Simulation summary

monoclinic RhNiSi3Ge (Pm, No. 6)
functional: GGA-PBEsol
average volume per atom: 14.5 A^3/atom

tetragonal PtAgRu6 (P4/mmm, No. 123)
functional: BEEF-vdW
average volume per atom: 14.6 A^3/atom